DFT results

r2SCAN run on Ca6N3HCl2 (P-3m1) finished: electron density-of-states effective mass = 2.1 m_0, effective density of states in the conduction band at 300 K = 7.5e+19 per cm³, energy separation to the next conduction band = 0.11 eV, hole effective mass = 6.6 m_0, hole density-of-states effective mass = 25 m_0, effective DOS Nv (T = 300 K) = 3.1e+21 per cm³
r²SCAN+rVV10 run on Rb3CeAc2Te6 (C2/m) finished: electron density-of-states effective mass = 14 m_0, effective density of states in the conduction band at 300 K = 1.4e+21 per cm³, spacing of the two lowest conduction bands in the spin channel of the CBM = 0.00 eV, exchange splitting between the conduction band minima of the two spin channels = 0.27 eV, hole density-of-states effective mass = 18 m_0, effective DOS Nv (T = 300 K) = 1.9e+21 per cm³
r2SCAN run on SrRhH5 (Pbcm) finished: electron density-of-states effective mass = 4.3 m_0, effective density of states in the conduction band at 300 K = 2.2e+20 per cm³, energy separation to the next conduction band = 0.00 eV, hole effective mass = 0.85 m_0, hole density-of-states effective mass = 2.1 m_0, effective DOS Nv (T = 300 K) = 7.6e+19 per cm³
r2SCAN run on Sr2CaTi3O9 (P4/mmm) finished: electron density-of-states effective mass = 2.2 m_0, effective density of states in the conduction band at 300 K = 7.9e+19 per cm³, energy separation to the next conduction band = 0.00 eV, hole effective mass = 1.9 m_0, hole density-of-states effective mass = 5.2 m_0, effective DOS Nv (T = 300 K) = 3e+20 per cm³
r²SCAN+rVV10 run on K5HCl4 (R-3m) finished: electron density-of-states effective mass = 0.47 m_0, effective density of states in the conduction band at 300 K = 8.1e+18 per cm³, energy separation to the next conduction band = 0.45 eV, hole effective mass = 6.4 m_0, hole density-of-states effective mass = 7.9 m_0, effective DOS Nv (T = 300 K) = 5.5e+20 per cm³
r2SCAN run on ZnF2 (zinc difluoride) (Pa-3) finished: electron density-of-states effective mass = 0.43 m_0, effective density of states in the conduction band at 300 K = 7e+18 per cm³, hole effective mass = 3.6 m_0, hole density-of-states effective mass = 7.1 m_0, effective DOS Nv (T = 300 K) = 4.7e+20 per cm³, energy offset between the first and second valence bands = 0.00 eV
r²SCAN+rVV10 run on InGa4Te7 (Pmn2_1) finished: electron density-of-states effective mass = 1.9 m_0, effective density of states in the conduction band at 300 K = 6.6e+19 per cm³, spacing of the two lowest conduction bands in the spin channel of the CBM = 0.00 eV, hole effective mass = 2.2 m_0, hole density-of-states effective mass = 2.9 m_0, effective DOS Nv (T = 300 K) = 1.2e+20 per cm³
r²SCAN+rVV10 run on BeNH (P4/nmm) finished: electron density-of-states effective mass = 0.52 m_0, effective density of states in the conduction band at 300 K = 9.3e+18 per cm³, energy separation to the next conduction band = 1.04 eV, hole effective mass = 1.3 m_0, hole density-of-states effective mass = 2.7 m_0, effective DOS Nv (T = 300 K) = 1.1e+20 per cm³
r2SCAN run on RbPHS3 (C2/m) finished: electron density-of-states effective mass = 0.61 m_0, effective density of states in the conduction band at 300 K = 1.2e+19 per cm³, energy separation to the next conduction band = 0.22 eV, hole effective mass = 1.3 m_0, hole density-of-states effective mass = 1.7 m_0, effective DOS Nv (T = 300 K) = 5.8e+19 per cm³
r2SCAN run on CsK2Yb(PO4)2 (P-3m1) finished: electron density-of-states effective mass = 8.8 m_0, effective density of states in the conduction band at 300 K = 6.5e+20 per cm³, spacing of the two lowest conduction bands in the spin channel of the CBM = 4.80 eV, exchange splitting between the conduction band minima of the two spin channels = 4.80 eV, hole effective mass = 9.9 m_0, hole density-of-states effective mass = 9.9 m_0
r2SCAN run on KThF5 (C2/c) finished: electron density-of-states effective mass = 16 m_0, effective density of states in the conduction band at 300 K = 1.6e+21 per cm³, energy separation to the next conduction band = 0.04 eV, hole effective mass = 7.4 m_0, hole density-of-states effective mass = 10 m_0, effective DOS Nv (T = 300 K) = 8.4e+20 per cm³
r²SCAN+rVV10 run on Sb2Se3 (antimony(III) selenide) (Fdd2) finished: electron density-of-states effective mass = 0.49 m_0, effective density of states in the conduction band at 300 K = 8.5e+18 per cm³, energy separation to the next conduction band = 0.19 eV, hole effective mass = 0.15 m_0, hole density-of-states effective mass = 0.40 m_0, effective DOS Nv (T = 300 K) = 6.2e+18 per cm³
r2SCAN run on Ga2GeO4F2 (Pnma) finished: electron density-of-states effective mass = 0.34 m_0, effective density of states in the conduction band at 300 K = 5e+18 per cm³, energy separation to the next conduction band = 2.05 eV, hole effective mass = 2.6 m_0, hole density-of-states effective mass = 3.1 m_0, effective DOS Nv (T = 300 K) = 1.4e+20 per cm³
r²SCAN+rVV10 run on C6H8CuIN2 (P2_1/c) finished: electron density-of-states effective mass = 2.9 m_0, effective density of states in the conduction band at 300 K = 1.2e+20 per cm³, energy separation to the next conduction band = 0.00 eV, hole effective mass = 1.3 m_0, hole density-of-states effective mass = 3.4 m_0, effective DOS Nv (T = 300 K) = 1.6e+20 per cm³
r²SCAN+U run on Mg30MnCrO32 (P4/mmm) finished: electron density-of-states effective mass = 9.8 m_0, effective density of states in the conduction band at 300 K = 7.7e+20 per cm³, spacing of the two lowest conduction bands in the spin channel of the CBM = 0.01 eV, exchange splitting between the conduction band minima of the two spin channels = 0.16 eV, hole effective mass = 35 m_0, hole density-of-states effective mass = 7.8 m_0
r²SCAN+rVV10 run on Li2BaGeSe3S (Cm) finished: electron density-of-states effective mass = 0.41 m_0, effective density of states in the conduction band at 300 K = 6.7e+18 per cm³, energy separation to the next conduction band = 2.24 eV, hole effective mass = 0.86 m_0, hole density-of-states effective mass = 0.88 m_0, effective DOS Nv (T = 300 K) = 2.1e+19 per cm³